diamond cubic Si in Fd-3m, (111) surface, 15.7 Å film, hydrogen-capped by DFT (PBEsol) => EA 3.73 eV
monoclinic hafnium titanate(001) surface in P2/c, 7.7 Å thick film by r2SCAN meta-GGA => EA 3.56 eV
monoclinic WSSe in Pm, nanosheet, layer number N = 1 by r²SCAN+D3(BJ)-ATM (remark: doubtful) => EA 3.44 eV
orthorhombic Ge$_{2}$N$_{2}$O(110) surface in Imm2, 11.8 Å thick film by HSE06 hybrid DFT => EA 4.72 eV
rhombohedral AlInZnO$_{4}$(11-20) surface in R3m, 6.6 Å thick film by r2SCAN meta-GGA => EA 4.08 eV
rhombohedral Cd$_{4}$MgSe$_{5}$(11-20) surface in R3m, 4.4 Å thick film by r²SCAN+D3(BJ) => EA 3.69 eV
rock salt zinc oxide(001) surface in Fm-3m, 10.8 Å thick film by HSE06@PBE => EA 4.27 eV; vs observed: ZnO (P63mc): electron affinity 4.2 eV (approximate value)
lautite (CuAsS) in Pnma, (100) surface plane, 11.3 Å thick film by rSCAN => EA 4.22 eV
rhombohedral YKS$_{2}$(11-20) surface in R-3m, 8.1 Å thick film by HSE06 hybrid DFT => EA 1.80 eV
strontium sulfide, (110)-oriented film, film thickness ~8 Å by DFT (PBEsol) => EA 1.94 eV
trigonal In$_{4}$As$_{3}$Sb(11-20) surface in P3m1, 11.1 Å thick film by PBE+D3(BJ) => EA 4.03 eV
w-BN in P63mc, (11-20) surface, 3.8 Å film by DFT-LDA => EA 4.44 eV; vs observed: BN (cubic, F-43m): electron affinity -0.3 eV
rutile-type zirconia(001) surface in P4$_{2}$/mnm, 8.1 Å thick film by LAK => EA 1.89 eV; vs observed: ZrO2 (phase not stated): electron affinity 2.5 eV
cubic manganese disulfide(001) surface in Pa-3, 5.4 Å thick film by DFT (PBE) => EA 4.66 eV
orthorhombic Ge$_{3}$Si$_{2}$C(100) surface in Imm2, 9.1 Å thick film by revPBE => EA 4.65 eV
orthorhombic Sb$_{2}$S$_{2}$BrI in Pmn2$_{1}$, nanosheet, 2 monolayers by r²SCAN+rVV10 => EA 3.94 eV